Computed values

DFT-PBE gives CdH4Pb [P4/mmm] a calculated band gap of 0.00 eV.
WC predicts that MgSiO3 (magnesium metasilicate) [R3c] ((0001) plane strained biaxially by +2.4%) has an electron effective mass of 0.40 m_e.
PW91+SOC gives rock-salt lanthanum monotelluride a calculated band gap of 0.00 eV. As measured, it has a band gap of 0 eV (NaCl type, a metal, no gap).
DFT-PBE gives Al2N6Sc3Y [C2/m] a hole mass (harmonic mean over directions) of 0.364 m_e.